r2SCAN+D3(BJ) gives SnAg₂Cl₆ [R-3, #148] (-3% biaxial strain in the (0001) plane) an electron effective mass of 0.58 m_e.
mTASK predicts that Al₃Ga₅Se₇S [P3m1, #156] (at 1.5 GPa) has an electron effective mass of 0.63 m_e.